Formula; Space group; Functional; Mean interband ε″ (800–2500 nm)
PrB2C2; P4/mbm; r²SCAN; 6.8
SrZrNi2As2; P6_3/mmc; r²SCAN; 17
AcAl2; P6/mmm; r²SCAN; 16
Ba2Pd2Cu15; R-3m; r²SCAN; 42